Calculated properties

formula & functional & result \\
\hline
cyclo[C(C(C)(CH))CHCHC(CH$_{2}$)CHCH]_ad + O_ad → cyclo[C(C(C)$_{2}$)CHCHC(CH$_{2}$)CHCH]_ad + OH_ad on the (0001) surface of Ru & rev-vdW-DF2 & TS C···H distance (bond cleavage) 1.49 Å; length of the forming H-O bond in the transition state 1.25 Å; ν‡ (magnitude of the imaginary frequency, fixed slab) 1645 cm⁻¹; Bader charge on the adsorbate in the transition state (net) -1.98 e; ΔE$_{ZPE}$‡ for the forward reaction -0.15 eV \\
CH$_{3}$CH$_{2}$C(O)CHCHCHCH(ads) → CH$_{3}$CH$_{2}$C(O)CHCHCCH(ads) + H(ads) on the Mo(110) surface & rev-vdW-DF2 & TS C···H distance (bond cleavage) 1.43 Å; ν‡ (magnitude of the imaginary frequency, fixed slab) 695 cm⁻¹; Bader charge on the adsorbate in the transition state (net) -2.18 e; ΔE$_{ZPE}$‡ for the forward reaction -0.14 eV \\